crystal	symmetry	theory	mean density of states in a window of roughly ±0.2 eV centred on E_F [states/eV per atom]	average Fermi velocity [10⁵ m/s]
TaVMo2	Cmmm, No. 65	HISS	0.616	5.994